First-principles data

Q: What does DFT (r2SCAN) give for Ag3Sc2 [#139] (remark: metallic, and in good metals electrons carry most of the heat)?
A: The Wiedemann–Franz estimate of κ_e at T = 300 K is 33 W/m·K, the B/G is 2.72, the v_l is 4.41 km s⁻¹, the shear wave velocity is 2.19 km s⁻¹, the v_m is 2.46 km s⁻¹, the Debye temp. is 274 K and the minimum phonon thermal conductivity is 0.68 W/m·K.

Task: estimate the DFT (r2SCAN) result for MgZr2Mo [P4/mmm] (remark: metallic, and in good metals electrons carry most of the heat).
Answer: Wiedemann–Franz estimate of κ_e at T = 300 K 18 W/m·K, B/G 3.13, v_l 4.50 km s⁻¹, shear wave velocity 2.13 km s⁻¹, v_m 2.39 km s⁻¹, Debye temp. 260 K and minimum phonon thermal conductivity 0.65 W/m·K

Task: estimate the DFT (r2SCAN) result for Sr3In5 [Cmcm] (remark: metallic, and in good metals electrons carry most of the heat).
Answer: Wiedemann–Franz estimate of κ_e at T = 300 K 17 W/m·K, B/G 1.47, v_l 3.57 km s⁻¹, shear wave velocity 2.13 km s⁻¹, v_m 2.36 km s⁻¹, Debye temp. 223 K and minimum phonon thermal conductivity 0.44 W/m·K

Task: estimate the DFT (r2SCAN) result for ZrRu3B [Pm-3m] (remark: metallic, and in good metals electrons carry most of the heat).
Answer: Wiedemann–Franz estimate of κ_e at T = 300 K 71 W/m·K, B/G 1.66, v_l 6.83 km s⁻¹, shear wave velocity 3.94 km s⁻¹, v_m 4.38 km s⁻¹, Debye temp. 543 K and minimum phonon thermal conductivity 1.4 W/m·K

Task: estimate the DFT (r2SCAN) result for RuIrCu [P4/nmm] (remark: metallic, and in good metals electrons carry most of the heat).
Answer: Wiedemann–Franz estimate of κ_e at T = 300 K 46 W/m·K, B/G 1.84, v_l 5.50 km s⁻¹, shear wave velocity 3.09 km s⁻¹, v_m 3.44 km s⁻¹, Debye temp. 433 K and minimum phonon thermal conductivity 1.2 W/m·K

Task: estimate the DFT (r2SCAN) result for NdMg [Pm-3m] (remark: metallic, and in good metals electrons carry most of the heat).
Answer: Wiedemann–Franz estimate of κ_e at T = 300 K 12 W/m·K, B/G 1.65, v_l 3.84 km s⁻¹, shear wave velocity 2.22 km s⁻¹, v_m 2.47 km s⁻¹, Debye temp. 237 K and minimum phonon thermal conductivity 0.48 W/m·K

Task: estimate the DFT (r2SCAN) result for Pd [#166] (remark: metallic, and in good metals electrons carry most of the heat).
Answer: Wiedemann–Franz estimate of κ_e at T = 300 K 41 W/m·K, B/G 3.32, v_l 4.67 km s⁻¹, shear wave velocity 2.17 km s⁻¹, v_m 2.44 km s⁻¹, Debye temp. 295 K and minimum phonon thermal conductivity 0.82 W/m·K
In experiments on Pd (fcc, Fm-3m), the longitudinal speed of sound is 4540 m/s (293 K) and the transverse speed of sound is 1900 m/s. In experiments on Pd (phase not stated), the Debye temperature is 274 K (low temperature limit).

Task: estimate the DFT (r2SCAN) result for Sc3ZnGa2 [P4/mmm] (remark: metallic, and in good metals electrons carry most of the heat).
Answer: Wiedemann–Franz estimate of κ_e at T = 300 K 30 W/m·K, B/G 1.76, v_l 5.41 km s⁻¹, shear wave velocity 3.08 km s⁻¹, v_m 3.42 km s⁻¹, Debye temp. 385 K and minimum phonon thermal conductivity 0.92 W/m·K

Task: estimate the DFT (r2SCAN) result for VTi3C2Sb2 [#156] (remark: metallic, and in good metals electrons carry most of the heat).
Answer: Wiedemann–Franz estimate of κ_e at T = 300 K 32 W/m·K, B/G 1.95, v_l 6.24 km s⁻¹, shear wave velocity 3.44 km s⁻¹, v_m 3.84 km s⁻¹, Debye temp. 468 K and minimum phonon thermal conductivity 1.2 W/m·K

Task: estimate the DFT (r2SCAN) result for AlGaBa3Ge2 [#44] (remark: metallic, and in good metals electrons carry most of the heat).
Answer: Wiedemann–Franz estimate of κ_e at T = 300 K 7.2 W/m·K, B/G 1.56, v_l 3.71 km s⁻¹, shear wave velocity 2.18 km s⁻¹, v_m 2.42 km s⁻¹, Debye temp. 228 K and minimum phonon thermal conductivity 0.45 W/m·K

Q: What does DFT (r2SCAN) give for Sn2InCuBa [#44] (remark: metallic, and in good metals electrons carry most of the heat)?
A: The Wiedemann–Franz estimate of κ_e at T = 300 K is 27 W/m·K, the B/G is 1.89, the v_l is 3.58 km s⁻¹, the shear wave velocity is 1.99 km s⁻¹, the v_m is 2.22 km s⁻¹, the Debye temp. is 221 K and the minimum phonon thermal conductivity is 0.47 W/m·K.

Q: What does DFT (r2SCAN) give for C15 Pd2Sr (remark: metallic, and in good metals electrons carry most of the heat)?
A: The Wiedemann–Franz estimate of κ_e at T = 300 K is 39 W/m·K, the B/G is 2.61, the v_l is 4.09 km s⁻¹, the shear wave velocity is 2.06 km s⁻¹, the v_m is 2.31 km s⁻¹, the Debye temp. is 252 K and the minimum phonon thermal conductivity is 0.61 W/m·K.